Simulation summary

Q: What does r²SCAN+rVV10 give for initially bare GaAs(110), after adsorbing 4.4 H per nm² (1.35 nm² cell) (remark: this method missed its lab check on level shifts)?
A: The E_vac(modified) − E_vac(unmodified), each relative to the potential deep in the slab is -0.15 eV.

Q: What does rev-vdW-DF2//r²SCAN+rVV10 give for the Ge(111) surface with each top-layer Ge bonded to one H, after 1.6 O/nm² are adsorbed (1.25 nm² cell) (remark: r2SCAN+rVV10 missed its lab check on level shifts)?
A: The E_vac(modified) − E_vac(unmodified), each relative to the potential deep in the slab is 0.14 eV.

Task: estimate the RPBE//r²SCAN+rVV10 result for initially bare 4H-SiC(11-20), after adsorbing 7.5 I per nm² (1.07 nm² cell) (remark: r2SCAN+rVV10 missed its lab check on level shifts).
Answer: E_vac(modified) − E_vac(unmodified), each relative to the potential deep in the slab -0.25 eV

Q: What does r²SCAN+rVV10 give for the initially clean SrO-terminated tetragonal SrTiO3(001) slab with 2.5 HBr per square nanometre adsorbed (1.21 nm² cell)?
A: The E_vac(modified) − E_vac(unmodified), each relative to the potential deep in the slab is 3.11 eV.

Q: What does rev-vdW-DF2//r²SCAN+rVV10 give for β-Si3N4(0001) precovered with 6.0 F nm⁻² and 6.0 NH nm⁻², with a further 5.3 HF nm⁻² adsorbed (1.50 nm² cell) (remark: a rebuilt layer, which a real surface needn't reach)?
A: The E_vac(modified) − E_vac(unmodified), each relative to the potential deep in the slab is -0.56 eV.

Task: estimate the rev-vdW-DF2//r²SCAN+rVV10 result for initially bare InP(110), after adsorbing 10.9 Cl per nm² (1.47 nm² cell) (remark: a rebuilt layer, which a real surface needn't reach; r2SCAN+rVV10 missed its lab check on level shifts).
Answer: E_vac(modified) − E_vac(unmodified), each relative to the potential deep in the slab 1.21 eV

Q: What does HSE06//r²SCAN+rVV10 give for Cl-substituted α-MoO3(010) (initially bare, 3.1 O replaced per nm², 2 Cl per replaced O) (1.29 nm² cell) (remark: a rebuilt layer, which a real surface needn't reach; the slab may be too thin)?
A: The E_vac(modified) − E_vac(unmodified), each relative to the potential deep in the slab is -0.70 eV.

Q: What does r²SCAN+rVV10 give for hydroxylated anatase TiO2(001), with 4.7 terminal OH per nm², after adsorbing 4.7 HF per nm² (1.28 nm² cell) (remark: a rebuilt layer, which a real surface needn't reach)?
A: The E_vac(modified) − E_vac(unmodified), each relative to the potential deep in the slab is -0.79 eV.

Q: What does r²SCAN+rVV10 give for (0001)-oriented AlN with NH2 (θ = 0.75) and NH3 (θ = 0.25) preadsorbed on separate top Al atoms, plus HF adsorbed at an areal density of 2.0 × 10¹⁴ cm⁻² (1.00 nm² cell) (remark: the polar slab has an unscreened field)?
A: The E_vac(modified) − E_vac(unmodified), each relative to the potential deep in the slab is 0.00 eV.

Task: estimate the r²SCAN+rVV10 result for initially bare m-WO3(001) at an oxygen replacement density of 0.9 nm⁻², with 2 F taking the place of each O (1.08 nm² cell).
Answer: E_vac(modified) − E_vac(unmodified), each relative to the potential deep in the slab 0.27 eV

Task: estimate the RPBE//r²SCAN+rVV10 result for I-exchanged Si(110):H (one H per top Si atom) with 7.2 H per nm² converted to I (1.25 nm² cell) (remark: a rebuilt layer, which a real surface needn't reach; r2SCAN+rVV10 missed its lab check on level shifts).
Answer: E_vac(modified) − E_vac(unmodified), each relative to the potential deep in the slab 0.44 eV

Q: What does r²SCAN+rVV10 give for GaN(10-10) + 12.2 H/nm² (adsorbed on the bare surface) (0.99 nm² cell)?
A: The E_vac(modified) − E_vac(unmodified), each relative to the potential deep in the slab is -0.10 eV.

Q: What does r²SCAN+rVV10 give for initially bare α-quartz SiO2(0001), closed by siloxane bridges, after replacing 0.7 O per nm² by S (1.44 nm² cell)?
A: The E_vac(modified) − E_vac(unmodified), each relative to the potential deep in the slab is -0.02 eV.

Q: What does rev-vdW-DF2//r²SCAN+rVV10 give for initially bare rutile SnO2(110), after replacing 7.0 O per nm² by 2 F each (1.29 nm² cell) (remark: a rebuilt layer, which a real surface needn't reach; sensitive to the slab's thickness)?
A: The E_vac(modified) − E_vac(unmodified), each relative to the potential deep in the slab is 2.02 eV.

Task: estimate the RPBE//r²SCAN+rVV10 result for HF/fluorinated Y2O3(111) (bixbyite, 3.1 HF per nm² adsorbed on a surface with 3.1 bridging F per nm²) (1.94 nm² cell) (remark: a rebuilt layer, which a real surface needn't reach).
Answer: E_vac(modified) − E_vac(unmodified), each relative to the potential deep in the slab -1.01 eV

Q: What does RPBE//r²SCAN+rVV10 give for HBr/m-HfO2(-111) at a coverage of 5.3 HBr per nm², starting from the clean surface (1.31 nm² cell) (remark: a rebuilt layer, which a real surface needn't reach)?
A: The E_vac(modified) − E_vac(unmodified), each relative to the potential deep in the slab is 0.93 eV.